Calculated properties

strontium magnesium germanide (SrMgGe) (space group #62), (001)-oriented surface, 16.9 Å film | HISS | electron affinity 1.99 eV
cesium aluminum selenide (CsAlSe2) (space group #40), (110)-oriented surface, 11.0 Å film | N12-SX (remark: doubtful: the cells may differ in a second way, such as a distortion that only some of them made, so their differences needn't come from the stated change) | electron affinity 2.25 eV
cesium lutetium telluride (CsLuTe2) (space group #194), (11-20)-oriented surface, 6.6 Å film | PBEsol | electron affinity 2.81 eV
zinc-blende AlAs (space group F-43m), (110) surface, 16.1 Å film | TPSS | electron affinity 4.34 eV; vs experiment: AlAs (zincblende, F-43m): electron affinity = 3.5 eV (298 K)